formula & symmetry & case & functional & remark & result \\
\hline
Si₅C₃Ge₂ & I4̄m2 & +0.8% biaxial strain in the (001) plane & GFN1-xTB (tight binding) & - & strain energy E_s 1.277 meV atom⁻¹; mean in-plane stress σ_∥ (positive = tensile) 1.883 GPa \\
Rb2K2SeS & Pmn21 & +1% biaxial strain in the (010) plane, other dimensions held & GGA-PBEsol & - & strain energy E_s 0.959 meV atom⁻¹; mean in-plane stress σ_∥ (positive = tensile) 0.450 GPa \\
Si3GeTe4I4 & P1 & -2.25% biaxial strain in the (010) plane & PET-OMat-S+D3(BJ) (machine-learned potential) & - & strain energy E_s 3.837 meV atom⁻¹; mean in-plane stress σ_∥ (positive = tensile) -0.830 GPa \\
Ga₂AsSb & Cm & +1.5% uniaxial strain along [100] & GGA-PBEsol & - & strain energy E_s 1.852 meV atom⁻¹; tension-positive uniaxial stress 1.558 GPa \\
Sn₂AsS & R3̄m & -3.6% uniaxial strain along [11-20] & r2SCAN meta-GGA & doubtful & strain energy E_s 5.182 meV atom⁻¹ \\
LiBa4CuC2O10 & I-42m & -0.75% uniaxial strain along [100] & GGA-PBEsol & - & strain energy E_s 0.300 meV atom⁻¹; tension-positive uniaxial stress -0.940 GPa \\
beta-PbO2 & P42/mnm & +1.5% biaxial strain in the (110) plane & GGA-PBEsol & - & strain energy E_s 6.853 meV atom⁻¹; mean in-plane stress σ_∥ (positive = tensile) 4.975 GPa \\
BaCu₂Al & R3̄m & +0.75% uniaxial strain along [0001] & PET-MAD-S 1.6 (machine-learned potential) & - & strain energy E_s 0.217 meV atom⁻¹; tension-positive uniaxial stress 0.477 GPa \\